Calculated properties

r²SCAN+rVV10 gives the etch step (*O)2SiF2 + HF(g) + NH3(g) → (*O)SiF3 + *OH + NH3(g) (HF breaking the Si-O back bond, with NH3 as the proton's relay; once the site has reacted with 1 HF) on α-cristobalite SiO2(101) with 4.9 NH2 per nm² (1.63 nm² cell) (remark: the surface is metastable, as it has a lower form) a slab HOMO energy vs. vacuum before the reaction step of -6.10 eV and a pre-reaction lowest unoccupied energy level of the slab with respect to vacuum of -0.73 eV.